Cu2CoSn in Fm-3m by PET-OMat-S (machine-learned potential) => formation energy 0.19 eV/atom
Pb3S2Se in #164 by PBE => formation energy -0.63 eV/atom
zinc-blende BiGa in #216 by MACE-MPA-0 (machine-learned potential) => formation energy 0.01 eV/atom
SnPbO3 in #99 by MACE-MPA-0 (machine-learned potential) => formation energy -1.53 eV/atom
Al5Cu2Ni in #25 by r2SCAN (remark: doubtful: it includes the strain energy of another functional's geometry) => formation energy -0.17 eV/atom
W2HfSnS8 in C2/m by PET-MAD-S 1.6 (machine-learned potential) => formation energy -0.87 eV/atom
ZrTiSrCaO6 in #216 by PBE (remark: doubtful: it includes the strain energy of another functional's geometry) => formation energy -3.13 eV/atom
CuS in #186 by r2SCAN (remark: doubtful: it includes the strain energy of another functional's geometry) => formation energy -0.27 eV/atom; vs experimental value: CuS (covellite, P63/mmc): formation enthalpy -53.1 kJ/mol (298.15 K)